Simulation summary

## wurtzite Al₀.₆₇Sc₀.₃₃N(0001) film sandwiched between two Pt(111) electrodes under short-circuit boundary conditions, 8 cation planes thick, ordered alloy with zigzag chains of the rarer cation, fcc Pt strained to fit the film, single domain, with 1/3 F added for each outermost cation at its top interface, polarized toward the top interface
PBEsol with a finer k-mesh on r2SCAN+rVV10 geometries results
remark: not checked against measurements; includes any change in the interface's reconstruction
energy change from the stoichiometric interface (relative to F2 at 0 K, uncorrected): -2.63 eV per F added

## a shorted capacitor of polar (Pca21) Hf0.5Zr0.5O2 (001) between Ta-ended TaN(111) electrodes, 8 cation planes thick, ordered alloy, rock-salt TaN strained to fit the film, abrupt single-domain model, polarization counted from cubic fluorite, with 1/2 F added for each outermost cation at its top interface, polarized away from the top interface
PBEsol on r2SCAN+rVV10 geometries results
remark: not checked against measurements; an electrode reconstructed; an electrode reconstructed in the reference capacitor; includes any change in the interface's reconstruction
energy change from the stoichiometric interface (relative to F2 at 0 K, uncorrected): -3.82 eV per F added